## CH3OH(ads) → CH3(ads) + OH(ads) on O-covered Ru(0001), initial O coverage 11.8 atoms nm⁻², 1.02 nm² of surface per periodic cell
rev-vdW-DF2 results
remark: the barrier may be too high, as the path starts above the reactants' lowest state
C-O distance in the transition state (breaking bond): 2.10 Å
magnitude of the transition state's imaginary frequency (rigid slab): 502 cm-1
net Bader charge on the adsorbate in the transition state: -0.14 e
zero-point correction to the forward barrier: -0.17 eV

## reaction CO2* → CO* + O* on Mo(321) precovered with 9.0 CO per nm², 1.11 nm² of surface per periodic cell
rev-vdW-DF2 results
remark: the layer has a lower arrangement that the search missed; the barrier may be far too high, as the path may not begin at the reactant's lowest pose; the layer rearranges into a higher form than its reference, and a lower one may exist; the search may have missed a lower arrangement of the layer
C-O distance in the transition state (breaking bond): 1.65 Å
magnitude of the transition state's imaginary frequency (rigid slab): 353 cm-1
net Bader charge on the adsorbate in the transition state: -1.05 e
zero-point correction to the forward barrier: -0.05 eV